| crystal | space group | case | functional | remark | net magnetic moment μ [Bohr magnetons per atom] | expt. |
|---|---|---|---|---|---|---|
| FeCo<sub>2</sub>Rh | I4/mmm | - | PBEsol | - | 1.51 | - |
| HfNi6Zn | P-6m2 | - | rev-vdW-DF2 | - | 0.05 | - |
| FeCo<sub>15</sub>Ni<sub>4</sub> | P4/mmm | at 2.5 GPa | PBEsol | - | 1.45 | - |
| Na<sub>2</sub>ScTiO<sub>4</sub> | P2/m | - | PBEsol+U+SOC | - | 0.12 | - |
| Ag<sub>2</sub>MnF<sub>6</sub> | C2/m | - | PBEsol+SOC | - | 0.33 | - |
| Fe<sub>2</sub>CoMn<sub>3</sub> | P2/m | at 12 GPa | AM05 | - | 0.00 | - |
| Ni<sub>3</sub>Cd | I4/mmm | on the lattice of Ni3Ga | SCAN | - | 0.33 | - |
| hexagonal Mn<sub>3</sub>Ge | P6<sub>3</sub>/mmc | -0.75% uniaxial strain along [0001] | LAK | - | 2.68 | unstrained Mn3Ge (D0_22, I4/mmm): saturation moment per atom = 0.23 μB (298 K, composition Mn3.4Ge) |
| Rb<sub>2</sub>CoF<sub>4</sub> | I4/mmm | -2% uniaxial strain along [110] | PBEsol | - | 0.43 | - |
| LiLa2FeO6 | R-3 | - | HSEsol | not the ground state | 0.30 | - |
| MnPtCo<sub>3</sub>Ni<sub>3</sub> | Amm2 | +1.5% biaxial strain in the (010) plane, other dimensions held | PBEsol | - | 1.29 | - |
| CoPt2Pd2 | I4/mmm | - | LDA | - | 0.59 | - |